Computed values

Ag3P11 (Cm, No. 8), neutral P-site vacancy, 2a site (0.81, 0, 0.04), P-rich conditions by DFT-r2SCAN => unrelaxed defect formation energy 1.90 eV, ΔM_tot 1 μ_B
sillenite Bi12TiO20, neutral Bi-site vacancy, bismuth-rich environment by DFT-r2SCAN => unrelaxed defect formation energy 8.35 eV, ΔM_tot 1 μ_B
Sr2RhO4 (I4_1/acd, No. 142), neutral O-site vacancy, Wyckoff position 16f (0.2, 0.45, 0.12), in the O-rich limit by DFT-r2SCAN => unrelaxed defect formation energy 3.16 eV, ΔM_tot 0.0 μ_B
SrN2 (I4/mmm, No. 139), neutral Sr-site vacancy, strontium-rich environment by DFT-r2SCAN => unrelaxed defect formation energy 3.88 eV, ΔM_tot 0.9 μ_B
eta-Ta2N3 (Pnma, No. 62), neutral N-site vacancy, 4c site (0.28, 0.25, 0.2), under N-rich conditions by DFT-r2SCAN (remark: Another defect let the crystal relax to a form that is 3 meV per atom lower, so the crystal may be unstable, though in a metal so small a gain may come from the sampling of k-points) => unrelaxed defect formation energy 2.28 eV, ΔM_tot 0.0 μ_B
rock-salt TaC, neutral Ta-site vacancy, tantalum-rich environment by DFT-r2SCAN => unrelaxed defect formation energy 4.17 eV, ΔM_tot 0.0 μ_B
Hg2ZnSe3 (Cc, No. 9), neutral Se-site vacancy, 4a site (0.12, 0.26, 0.89), Se-rich conditions by r2SCAN+rVV10 => unrelaxed defect formation energy 3.27 eV
Sc6TeO12 (R-3, No. 148), neutral Te-site vacancy, tellurium-rich environment by DFT-r2SCAN => unrelaxed defect formation energy 14.75 eV, ΔM_tot 0.0 μ_B